Calculated properties

tetragonal SrRbCl₂Br (P4/mbm), (100) face, 11.4 Å film
functional: DFT (PBEsol)
valence band maximum below the vacuum level: 6.6 eV